Q: What does r2SCAN meta-GGA give for WSi (space group P4/nmm, No. 129)?
A: The density is 12.58 g/cm³, the energy above competing phases is 6 meV/atom, the cohesive energy is 6.55 eV/atom and the states at Fermi level is 0.19 per eV per atom.

Task: estimate the r2SCAN meta-GGA result for MgAlCrS4 (space group Imma, No. 74).
Answer: density 2.92 g/cm³, energy above competing phases 5 meV/atom and cohesive energy 4.26 eV/atom

Task: estimate the r2SCAN meta-GGA result for Fe2MnAl (space group I4/mmm).
Answer: density 6.35 g/cm³, energy above competing phases 85 meV/atom, cohesive energy 4.14 eV/atom and states at Fermi level 0.73 per eV per atom

Task: estimate the DFT-LDA result for InAsS (space group Pnma, No. 62).
Answer: density 5.39 g/cm³ and energy above competing phases 56 meV/atom